Calculated properties

Sr2YCu2GaO7 in No. 46 was studied in r2SCAN and HSE06 (remark: signs depend on the cell's orientation), where its piezoelectric strain constant d15 equals 3.7 pC/N, its piezoelectric strain constant d24 equals 0.4 pC/N, its piezoelectric strain constant d31 equals 2.4 pC/N, its piezoelectric strain constant d32 equals 0.0 pC/N and its piezoelectric strain constant d33 equals -3.1 pC/N.
Within r²SCAN, Na2CdGe2S6 in No. 9 (remark: signs depend on the cell's orientation) is found to have a piezoelectric strain constant d11 of 4.3 pC/N, a piezoelectric strain constant d12 of -4.2 pC/N, a piezoelectric strain constant d13 of 3.5 pC/N, a piezoelectric strain constant d15 of 5.5 pC/N, a piezoelectric strain constant d24 of 4.8 pC/N and a piezoelectric strain constant d26 of -10.0 pC/N.